Simulation summary

formula	symmetry	system	functional	result
Mg2Rh	Cmcm	neutral N interstitial, supercell of 36 atoms	HSE06	electronic density of states near the Fermi level (within about 0.4 eV) 0.227 states/eV per atom
Zr3Ti2NbNi9	Cm	-	r2SCAN	electronic density of states near the Fermi level (within about 0.4 eV) 0.801 states/eV per atom; formation energy referenced to the Cm phases of Ti2Nb4Ni9 and Zr4Ti2Ni9 7.291 meV/atom
Ta3Nb2Mo2P7	P3m1	-	PBEsol	electronic density of states near the Fermi level (within about 0.4 eV) 0.330 states/eV per atom
Ta3Ni	Pm-3n	-	optB88-vdW	electronic density of states near the Fermi level (within about 0.4 eV) 1.012 states/eV per atom